Task: estimate the DFT (r2SCAN) result for sodium cerate (Na2CeO3) in C2/c, monoclinic.
Answer: modulus of rigidity (G) 37 GPa and modulus of elasticity 94 GPa